{"compound": "fcc Ag (111) on tetragonal Ba2OTe (001)", "method": "r²SCAN+rVV10", "shortest film–substrate distance [Å]": 3.03, "dipole potential step across the interface [eV]": 1.85}
{"compound": "3C-SiC channel with an a-Al0.6Y0.4O1.5 dielectric", "method": "r2SCAN", "remark": "a learned potential made the glass; this method failed its lab check", "density of the insulating layer [g/cm^3]": 3.874, "ε_inf (insulator)": 3.138}
{"compound": "cubic SiGe (110)/orthorhombic antiperovskite Sr3SiO (001)", "method": "r²SCAN+rVV10 with HSE06 band edges", "valence band discontinuity ΔE_v (positive if higher in SiGe) [eV]": -0.52, "conduction band discontinuity ΔE_c (positive if higher in SiGe) [eV]": -0.19}
{"compound": "mullite-type Bi2Al4O9 (010) on monoclinic Ga2O3 (100)", "method": "r²SCAN+rVV10", "work of separation W_sep [J m-2]": 0.35, "shortest film–substrate distance [Å]": 2.08, "dipole potential step across the interface [eV]": -0.95}
{"compound": "hexagonal BN (0001) on tetragonal TiAl (101)", "method": "r²SCAN+rVV10", "remark": "an idealized interface; this method failed its lab check", "inverse interface capacitance with both electronic and lattice screening [m²/F]": 1.5, "relaxed-ion EOT penalty [Å]": 0.5}
{"compound": "Au5Sn on GaAs(001)", "method": "r²SCAN with HSE06 band edges", "remark": "this method failed its lab check", "n-type barrier height [eV]": 0.79, "p-type barrier height [eV]": 0.44}
{"compound": "AlIr on amorphous HfO2", "method": "r2SCAN", "remark": "a learned potential made the glass", "work function of the separated electrode [eV]": 4.323, "unrelaxed interfacial separation energy per unit area [J m-2]": 2.582}
{"compound": "NbCrN on β-Ga2O3(010)", "method": "r²SCAN with HSE06 band edges", "remark": "this method failed its lab check", "n-type barrier height [eV]": -0.03, "p-type barrier height [eV]": 4.21}
{"compound": "Zn impurity on the Ga site at the Pd(001)/GaN(0001) interface", "system": "1.42×10¹⁴ per cm²", "method": "r2SCAN", "remark": "a lone dopant may differ; an idealized interface; this method failed its lab check on Si and Ge", "energy change on moving the impurity from the main interface site to the Ga site in the bulk of GaN [eV]": 1.00, "ΔE vs. main interface site (replacing Ga, GaN atomic layer 5) [eV]": 0.68, "energy to move the dopant from the main interface site to the Ga site in the third atomic layer of GaN [eV]": 0.31, "ΔE vs. main interface site (Ga site, GaN atomic layer 1) [eV]": 0.00}
{"compound": "Cr (110) on top of SiO2 (0001) (quartz structure)", "method": "r²SCAN+rVV10", "remark": "this method failed a lab check: a work of adhesion's change between two substrates", "work of separation W_sep [J m-2]": 0.28, "work of adhesion (lesser of the work of separation and twice the metal surface energy) [J m-2]": 0.28, "equilibrium contact angle [degrees]": 155}
{"compound": "rhombohedral LaSb5O12 (10-11)/olivine-type Ca2GeO4 (101)", "method": "r²SCAN+rVV10 with HSE06 band edges", "valence band discontinuity ΔE_v (positive if higher in LaSb5O12) [eV]": 0.55, "conduction band discontinuity ΔE_c (positive if higher in LaSb5O12) [eV]": -0.20}
{"compound": "YAg/GaN (0001) Schottky contact", "method": "r2SCAN", "interfacial energy per unit area (γ_int) [J m-2]": 0.07}
{"compound": "I4/mmm HfH2(101) on Pnma LaInO3(110)", "method": "r²SCAN+rVV10 with HSE06 band edges", "remark": "this method failed a lab check: a barrier's change between two metals on one substrate", "n-type barrier height [eV]": 1.03, "p-type barrier height [eV]": 3.32}
{"compound": "hexagonal WSe2 (0001)/tetragonal ZnSnAs2 (101)", "method": "r²SCAN+rVV10 with HSE06 band edges", "valence band discontinuity ΔE_v (positive if higher in WSe2) [eV]": -0.20, "conduction band discontinuity ΔE_c (positive if higher in WSe2) [eV]": 0.58}
{"compound": "rhombohedral Bi (01-12) on C49 ZrSi2 (010)", "method": "r²SCAN+rVV10", "work of separation W_sep [J m-2]": 1.77, "shortest film–substrate distance [Å]": 2.81, "CPD [eV]": -0.15}
{"compound": "B2 YAg (110) on bcc Nb (110)", "method": "r²SCAN+rVV10", "work of separation W_sep [J m-2]": 2.88, "shortest film–substrate distance [Å]": 2.73, "CPD [eV]": -1.24}
{"compound": "tetragonal CuInSe2 (110) on tetragonal CdSnP2 (110)", "method": "r²SCAN+rVV10", "ideal work of separation [J m-2]": 1.38, "shortest cross-interface distance d_min [Å]": 2.23, "potential energy step across the interfacial dipole layer [eV]": 0.05}
{"compound": "tetragonal Ga2AsP (112) [zincblende (110)]/tetragonal CuInS2 (110), coincidence cell 2", "method": "r²SCAN+rVV10 with dielectric-dependent hybrid r²SCAN band edges", "remark": "not checked against measurements", "valence band discontinuity ΔE_v (positive if higher in Ga2AsP) [eV]": 0.20, "conduction band discontinuity ΔE_c (positive if higher in Ga2AsP) [eV]": 0.89}
{"compound": "P-62m Pd2Si(10-10) on Pmn21 Cu2HgSiSe4(110)", "method": "r²SCAN+rVV10", "shortest film–substrate distance [Å]": 2.41, "dipole potential step across the interface [eV]": 0.00}
{"compound": "monolayer WSi2N4 on VTe2", "method": "r²SCAN+rVV10 with HSE06 band edges", "remark": "this method failed a lab check: a barrier's change between two contacts, against spectra", "n-type barrier height [eV]": 1.696, "p-type barrier height [eV]": 0.998}
{"compound": "Y3Si5/Si (110) Schottky contact, with segregated Ge", "method": "r2SCAN", "interfacial energy per unit area (γ_int) [J m-2]": 0.93}
{"compound": "SnS on ZrNI", "method": "r²SCAN+rVV10 with HSE06 band edges", "conduction band discontinuity ΔE_c (positive if higher in SnS) [eV]": 1.299}
{"compound": "As substituting for Si at the C49-TiSi2(131)/Si(111) interface", "system": "0.65×10¹⁴ per cm²", "method": "r2SCAN", "remark": "an idealized interface; this method failed its lab check", "dopant-induced shift of the electron Schottky barrier [eV]": -0.08}
{"compound": "MoIr3/InGaAs2 (110) Schottky contact", "method": "r2SCAN", "interfacial energy per unit area (γ_int) [J m-2]": 1.21}
{"compound": "Rh2Si/6H-SiC (000-1) Schottky contact", "method": "r²SCAN with HSE06 band edges", "remark": "this method failed its lab check", "n-type barrier height [eV]": 1.03, "p-type barrier height [eV]": 1.88}
{"compound": "Zn (0001) on top of TiAl-terminated Ti3AlC (001) (antiperovskite type)", "method": "r²SCAN+rVV10", "remark": "this method failed its lab check", "work of separation W_sep [J m-2]": 2.10, "work of adhesion (lesser of the work of separation and twice the metal surface energy) [J m-2]": 1.15, "equilibrium contact angle [degrees]": 0}
{"compound": "cubic La2O3 (110) on orthorhombic Sb2Se3 (100)", "method": "r²SCAN+rVV10", "work of separation W_sep [J m-2]": 0.60, "shortest film–substrate distance [Å]": 1.99, "dipole potential step across the interface [eV]": -1.86}
{"compound": "Rh(111) on LaOCl(001) (matlockite structure)", "method": "r²SCAN+rVV10 with HSE06 band edges", "n-type barrier height [eV]": 2.10}
{"compound": "Ti3Nb/a-ZrO2 stack", "method": "r2SCAN", "remark": "a learned potential made the glass; this method failed a lab check: effective work function on HfO₂", "effective work function [eV]": 3.786}
{"compound": "Cr (110) on top of GeO2 (110) (rutile structure)", "method": "r²SCAN+rVV10", "remark": "this method failed its lab check", "work of separation W_sep [J m-2]": 2.37, "work of adhesion (lesser of the work of separation and twice the metal surface energy) [J m-2]": 2.37, "equilibrium contact angle [degrees]": 104}
{"compound": "CuPd (110) on top of Ti-terminated TiB2 (0001) (aluminium diboride type)", "method": "r²SCAN+rVV10", "work of separation W_sep [J m-2]": 4.92, "work of adhesion (lesser of the work of separation and twice the metal surface energy) [J m-2]": 3.90, "equilibrium contact angle [degrees]": 0, "interfacial distance [Å]": 2.15}
{"compound": "tetragonal VNi3 (001) on monoclinic ScNbO4 (010)", "method": "r²SCAN+rVV10", "remark": "this method failed a lab check: work of separation", "work of separation W_sep [J m-2]": 2.46}